Calculations on interstitial N paired with Ti substituting for Ir in iridium [Fm-3m] (supercell of 108 sites, pair distance 4.22 Å, 1 shared host neighbour, N with 4 neighbouring Ir) with r2SCAN meta-GGA yield a minimum N-Ir distance of 1.90 angstrom.